Ir(hfac)(CO)₂* → Ir(CF₃C(O)CC(CF₃)O)(CO)₂* + H* on Ir(111) with 23.0 B atoms nm⁻² preadsorbed, 1.61 nm² cell, hfac: hexafluoroacetylacetonate by RPBE//rev-vdW-DF2 (remark: the layer has a lower arrangement that the search missed; the surface itself rearranges; the layer rearranges into a higher form than its reference, and a lower one may exist; the search may have missed a lower arrangement of the layer) -> transition-state energy referenced to the vapor-phase reactant 1.07 eV, ΔETS relative to the clean surface (gas-phase reference for both) 0.14 eV
bond-breaking step MoF₆* → MoF₅* + F* on oxygen-precovered molybdenum (110), 10.7 O nm⁻², 1.12 nm² cell by RPBE//rev-vdW-DF2 (remark: the layer has a lower arrangement that the search missed; the layer rearranges into a higher form than its reference, and a lower one may exist; any barrier to entering the layer is left out) -> transition-state energy referenced to the vapor-phase reactant 0.20 eV